Computed values

formula, space group, theory, ⟨ε_2^inter⟩ (800–2500 nm)
Ba2ZnAl4Ge3, P-4m2, r2SCAN meta-GGA, 30
Y2Ni3PtAs4, P-4m2, r2SCAN meta-GGA, 34
La₂Ir₄AgGe₃, P4̄m2, r2SCAN meta-GGA, 30
Ti2Pd2Cu2InGa, P-4m2, r2SCAN meta-GGA, 31
copper monosulfide, F4̄3m, r2SCAN meta-GGA, 7.2
Y2CBi, R-3m, r2SCAN meta-GGA, 20
HfNb₂As, Cmcm, r2SCAN meta-GGA, 31
La₄Ni₃C₅, C2/m, r2SCAN meta-GGA, 28